Calculated properties

Formula, Space group, Functional, Shear elastic modulus [GPa], Modulus of elasticity in tension [GPa]
Li6Ca3MgP2N8, #1, r²SCAN, 44, 108
CsInC4, #191, r²SCAN, 37, 91
NaNb6O5(BO3)2, #164, r²SCAN, 37, 94
Tl4ZrO4, #2, r²SCAN, 8, 23
Ca8Ni15AlO24(O2)8, #6, r2SCAN+U, 39, 105
ZnRh2Se4, Fd-3m, r²SCAN, 39, 104
CdIn3GeN5, #17, r²SCAN, 62, 163
alpha-sodium metavanadate, #15, r2SCAN+U, 21, 52
YTiGe, #129, GGA-PBEsol, 49, 126
InGaAs2, #33, r2SCAN+rVV10, 36, 92
BaCdTiTe4, #40, r2SCAN+rVV10, 13, 34
RbCuO2, Cmcm, r²SCAN, 16, 42
AgZn2(AsO4)2, P-1, r²SCAN, 36, 93
H6SiC2P2O6, #173, r2SCAN+rVV10, 16, 38
Nb31VGe15B, #8, r²SCAN, 101, 258
AcNi2As2, #129, r²SCAN, 57, 147